With SevenNet-0 (machine-learned potential), we obtain for CrAl2Ga2 (Fmmm) an enthalpy of formation of -0.13 eV per atom.

Calculations on InSnAs (F-43m) with hybrid DFT (HSE06) yield an enthalpy of formation of 0.28 eV per atom.

Calculations on Rb2NaMgF6 (Fm-3m) with hybrid DFT (HSE06) yield an enthalpy of formation of -2.67 eV per atom.

With optPBE-vdW, we obtain for KAlPH (P63mc) an enthalpy of formation of -0.61 eV per atom.